Computed values

Calculations on the (001) surface of CaAlF6 (Fm-3m) (4.0 Å film) with r2SCAN-L yield a work function φ of 8.83 eV. Calculations on a (010) slab of orthorhombic NiPd2Te2 (Ibam, No. 72) (t_film = 16.9 Å) with HSE06 yield a work function φ of 4.76 eV.